CaYMg₂ (space group Fm3̄m, cubic) | r2SCAN | real relative permittivity (n² − k²) at 633 nm -3.3 | imaginary dielectric function ε2(633 nm) 9.8